Task: estimate the DFT-PBEsol result for aluminium tantalate in P-4m2, No. 115 (remark: doubtful).
Answer: hole eff. mass (directional harmonic avg.) 0.981 m0